DFT results

Fm-3m Pt(100) on Ia-3 Lu2O3(100) by r2SCAN+rVV10 with HSE06 band edges (remark: this method failed a lab check: a barrier's change between two metals on one substrate) -> E_c − E_F at the interface 2.86 eV, E_F − E_v at the interface 2.85 eV
ZnSe(110) covered by CaSi by r2SCAN with HSE06 band edges (remark: this method failed a lab check: a barrier's change between two contacts on one III–V crystal; this method failed a lab check: a barrier's change between two nitrides or other such compounds on Si or Ge) -> E_c − E_F at the interface 0.123 eV, E_F − E_v at the interface 2.17 eV
Pt(111) (Fm-3m)/CaAgP(10-10) (P-62m) stack by r2SCAN+rVV10 with HSE06 band edges (remark: this method failed a lab check: a barrier's change between two metals on one substrate) -> E_c − E_F at the interface 0.0397 eV, E_F − E_v at the interface 0.102 eV
Fm-3m NdSe(100) on Pnma Ca2Si(100) by r2SCAN+rVV10 with HSE06 band edges (remark: this method failed a lab check: a barrier's change between two metals on one substrate; 4f levels left out) -> E_c − E_F at the interface 0.299 eV, E_F − E_v at the interface 0.377 eV
Ti(10-11)/monolayer HfSe2 contact by r2SCAN+rVV10 with HSE06 band edges (remark: the sheet didn't stay whole; this method failed a lab check: a barrier's change between two contacts, against spectra) -> E_c − E_F at the interface 0.467 eV, E_F − E_v at the interface 0.669 eV
Au(100) (Fm-3m)/HfSiO4(110) (I4_1/amd) stack by r2SCAN+rVV10 with HSE06 band edges (remark: this method failed a lab check: a barrier's change between two metals on one substrate) -> E_c − E_F at the interface 2.39 eV, E_F − E_v at the interface 4.90 eV
Fe(110) in contact with InTaO4(010) (wolframite structure) by r2SCAN+rVV10 with HSE06 band edges -> E_c − E_F at the interface 1.29 eV
P63/mmc Be(0001) on Fm-3m CaS(100) by r2SCAN+rVV10 with HSE06 band edges (remark: this method failed a lab check: a barrier's change between two metals on one substrate) -> E_c − E_F at the interface 1.92 eV, E_F − E_v at the interface 1.47 eV
P63/mmc Ru(10-11) on P3221 SiO2(10-10) by r2SCAN+rVV10 with HSE06 band edges (remark: this method failed a lab check: a barrier's change between two metals on one substrate) -> E_c − E_F at the interface 3.70 eV, E_F − E_v at the interface 4.16 eV
CoAl(110) in contact with Sr-terminated SrZrO3(101) (orthorhombic perovskite structure) by r2SCAN+rVV10 with HSE06 band edges -> E_c − E_F at the interface 1.45 eV
Ta(110) in contact with TiO2-terminated SrTiO3(001) (cubic perovskite structure) by r2SCAN+rVV10 with HSE06 band edges -> E_c − E_F at the interface 0.0743 eV
RuO2(110)/monolayer GaSe contact by r2SCAN+rVV10 with HSE06 band edges (remark: this method failed a lab check: a barrier's change between two contacts, against spectra) -> E_c − E_F at the interface 2.06 eV, E_F − E_v at the interface 0.926 eV
Pnma ZrPtGe(100) on Fm-3m NaCl(100) by r2SCAN+rVV10 with HSE06 band edges (remark: this method failed a lab check: a barrier's change between two metals on one substrate) -> E_c − E_F at the interface 0.768 eV, E_F − E_v at the interface 5.92 eV
TiTe2(0001) (P-3m1)/GaN(0001)A (P6_3mc) stack by r2SCAN+rVV10 with HSE06 band edges (remark: this method failed a lab check: a barrier's change between two metals on one substrate) -> E_c − E_F at the interface 0.319 eV, E_F − E_v at the interface 2.88 eV
Ti(10-10) (P6_3/mmc)/Al2O3(01-12) (R-3c) stack, fit 2 by r2SCAN+rVV10 with HSE06 band edges (remark: this method failed a lab check: a barrier's change between two metals on one substrate) -> E_c − E_F at the interface 3.42 eV, E_F − E_v at the interface 4.77 eV
Ti5Si4(101) (P4_12_12)/Rb2O(110) (Fm-3m) stack, fit 2 by r2SCAN+rVV10 with HSE06 band edges (remark: this method failed a lab check: a barrier's change between two metals on one substrate) -> E_c − E_F at the interface 0.714 eV, E_F − E_v at the interface 2.03 eV